Simulation summary

At the GFN1-xTB (tight binding) level, Si3Ge2Sn (Imm2) (+1.2% biaxial strain in the (001) plane) shows an E_strained − E_unstrained of 2.166 meV per atom and a mean in-plane normal stress in the tension-positive convention of 1.165 GPa.

At the GFN1-xTB (tight binding) level, W4Se7Te (P3m1, no. 156) (biaxially strained by +1% in the (0001) plane) shows an E_strained − E_unstrained of 2.291 meV per atom and a mean in-plane normal stress in the tension-positive convention of 1.905 GPa.

At the DFT-PBEsol level, Sn2Ge3Se5 (C2/m, no. 12) (biaxially strained by -1% in the (001) plane) shows an E_strained − E_unstrained of 1.939 meV per atom and a mean in-plane normal stress in the tension-positive convention of -1.262 GPa.

According to PBE+D3, Al3InAs4 (P-43m, no. 215) (uniaxial strain ε = +1% along [110]) has an E_strained − E_unstrained of 0.673 meV per atom and a stress along the uniaxial loading direction (positive for tension) of 0.929 GPa.

According to AM05, cubic double perovskite Ba2BiTaO6 (+3% axial strain along [111] at fixed cross-section) has an E_strained − E_unstrained of 6.616 meV per atom and a stress along the uniaxial loading direction (positive for tension) of 4.343 GPa.

At the DFT-PBEsol level, CdZn3O4 (P3m1, no. 156) (biaxially strained by +1.5% in the (0001) plane) shows an E_strained − E_unstrained of 2.599 meV per atom and a mean in-plane normal stress in the tension-positive convention of 2.575 GPa.

According to MACE-MPA-0 (machine-learned potential), a two-dimensional structure of H2FeO2 (isotropic in-plane strain of -1%) has an E_strained − E_unstrained of 0.923 meV per atom and an average in-plane stress (tensile positive) of -0.785 N/m.

According to DFT-PBEsol, NbFeCo3Cu3 (P-4m2, no. 115) (-3.6% axial strain along [001] at fixed cross-section) (remark: doubtful) has an E_strained − E_unstrained of 14.56 meV per atom.

At the GFN1-xTB (tight binding) level, In2AsP (P3m1, no. 156) (biaxially strained by -1% in the (0001) plane) shows an E_strained − E_unstrained of 1.842 meV per atom and a mean in-plane normal stress in the tension-positive convention of -1.094 GPa.

According to DFT-PBEsol, Sc2TaNbO8 (P2, no. 3) (uniaxial strain ε = -1.5% along [001]) has an E_strained − E_unstrained of 1.841 meV per atom and a stress along the uniaxial loading direction (positive for tension) of -3.143 GPa.

At the MACE-MPA-0 (machine-learned potential) level, Zr2Mo2InTe8 (Imm2) (+1% biaxial strain in the (001) plane, other dimensions held) shows an E_strained − E_unstrained of 1.646 meV per atom and a mean in-plane normal stress in the tension-positive convention of 0.884 GPa.

At the r2SCAN+D3(BJ) level, Mo2SSe2Te (Pm, no. 6) (uniaxial strain ε = -2% along [010]) shows an E_strained − E_unstrained of 4.822 meV per atom and a stress along the uniaxial loading direction (positive for tension) of -3.652 GPa.

At the PET-MAD-S 1.6 (machine-learned potential) level, Rb4GaVF12 (P-3m1, no. 164) (+3% axial strain along [0001] at fixed cross-section) shows an E_strained − E_unstrained of 1.043 meV per atom and a stress along the uniaxial loading direction (positive for tension) of 0.615 GPa.

At the MEAM (force field) level, CoCu2 (I4/mmm) (+2% biaxial strain in the (110) plane, other dimensions held) shows an E_strained − E_unstrained of 8.895 meV per atom and a mean in-plane normal stress in the tension-positive convention of 5.422 GPa.

At the PET-OMat-S (machine-learned potential) level, ThRu2Ge2 (I4/mmm, no. 139) (uniaxial strain ε = -0.8% along [110]) shows an E_strained − E_unstrained of 0.822 meV per atom and a stress along the uniaxial loading direction (positive for tension) of -1.813 GPa.

According to SevenNet-l3i5 (machine-learned potential), Rb3K3Au2O2 (P-4m2, no. 115) (uniaxial strain ε = -1.2% along [110]) has an E_strained − E_unstrained of 0.347 meV per atom and a stress along the uniaxial loading direction (positive for tension) of -0.281 GPa.

According to DFT-PBEsol, Pb2AlNbO6 (P4/mmm, no. 123) (biaxially strained by +1% in the (001) plane) has an E_strained − E_unstrained of 2.687 meV per atom and a mean in-plane normal stress in the tension-positive convention of 3.505 GPa.

At the DFT-PBE level, Cd2SeTe (R3m, no. 160) (under biaxial strain of +2% in the (0001) plane, other dimensions fixed) shows an E_strained − E_unstrained of 7.076 meV per atom and a mean in-plane normal stress in the tension-positive convention of 1.647 GPa.

According to PET-OMat-S (machine-learned potential), BaSrTi2O6 (Fm-3m, no. 225) (-4.5% axial strain along [111] at fixed cross-section) has an E_strained − E_unstrained of 27.55 meV per atom and a stress along the uniaxial loading direction (positive for tension) of -16.12 GPa.

According to DFT-PBEsol, tetragonal SrTiO3 ([110]–[001] shear strain: +4.5%) has an E_strained − E_unstrained of 7.652 meV per atom and a shear stress of 4.824 GPa.

According to DFT (LDA), Rb2NaBiCl6 (P4/mmm, no. 123) (biaxially strained by +1% in the (001) plane) has an E_strained − E_unstrained of 1.381 meV per atom and a mean in-plane normal stress in the tension-positive convention of 0.712 GPa.

At the DFT-PBE level, a two-dimensional structure of SnTe (+1.5% in-plane uniaxial strain perpendicular to the shortest lattice vector, other dimensions fixed) shows an E_strained − E_unstrained of 1.330 meV per atom and an in-plane uniaxial stress (+ tensile, − compressive) of 0.629 N/m.

According to DFT-PBEsol, Al5InAs3P3 (P1, no. 1) (+3.6% axial strain along [100] at fixed cross-section) has an E_strained − E_unstrained of 11.86 meV per atom and a stress along the uniaxial loading direction (positive for tension) of 4.640 GPa.

At the PET-OMat-S (machine-learned potential) level, Sc3In2AlN6 (C2/m) (+3% biaxial strain in the (001) plane) shows an E_strained − E_unstrained of 24.25 meV per atom and a mean in-plane normal stress in the tension-positive convention of 10.73 GPa.

At the MACE-MPA-0 (machine-learned potential) level, tetragonal ZrOS (P4/nmm, no. 129) (uniaxial strain ε = +1% along [110]) shows an E_strained − E_unstrained of 0.825 meV per atom and a stress along the uniaxial loading direction (positive for tension) of 1.876 GPa.

According to DFT-PBEsol, GeSc2Se2Te2 (I-4m2) (-1% biaxial strain in the (001) plane) has an E_strained − E_unstrained of 2.870 meV per atom and a mean in-plane normal stress in the tension-positive convention of -1.679 GPa.

According to GFN1-xTB (tight binding), InGa2As3 (I-4m2, no. 119) (biaxially strained by -1.6% in the (001) plane) has an E_strained − E_unstrained of 3.020 meV per atom and a mean in-plane normal stress in the tension-positive convention of -1.265 GPa.

At the MACE-MPA-0+D3(BJ) (machine-learned potential) level, Ti3VO8 (Cm, no. 8) (biaxially strained by -2% in the (001) plane) shows an E_strained − E_unstrained of 8.351 meV per atom and a mean in-plane normal stress in the tension-positive convention of -5.591 GPa.

According to PET-OMAD-S (machine-learned potential), SnSi6C3 (Cm, no. 8) ([100]–[010] shear strain: +5.4%) has an E_strained − E_unstrained of 6.874 meV per atom and a shear stress of 2.945 GPa.

At the PET-OMat-S (machine-learned potential) level, Ni2AlAs (Pmc2_1, no. 26) (biaxially strained by -2% in the (010) plane) shows an E_strained − E_unstrained of 6.186 meV per atom and a mean in-plane normal stress in the tension-positive convention of -3.744 GPa.

At the PET-OMat-S+D3(BJ) (machine-learned potential) level, Sb8Te3Se9 (Pm) (+1% uniaxial strain along [010]) shows an E_strained − E_unstrained of 0.419 meV per atom and a stress along the uniaxial loading direction (positive for tension) of 0.470 GPa.

At the PET-OMat-S (machine-learned potential) level, monoclinic HfO2 (P21/c) (+5.4% shear strain between [100] and [010]) shows an E_strained − E_unstrained of 13.69 meV per atom and a shear stress of 6.827 GPa.